Within ωB97X-D3(BJ), gaseous NiF2 (name: nickel difluoride) is found to have a nickel–fluorine distance (centre to ligand) of 1.713 Å and a θ(F–Ni–F) of 180 deg.